Simulation summary

Zr on Si's site near the interface of orthorhombic Hf0.5Zr0.5O2(100) on amorphous SiO2, 2.0 Å into the amorphous SiO2 from interface 1, at a site bonded to 4 O
functional: TASK
remark: one site in one model; shallow levels aren't counted
stable charge across the gap of orthorhombic Hf0.5Zr0.5O2: 0.00 e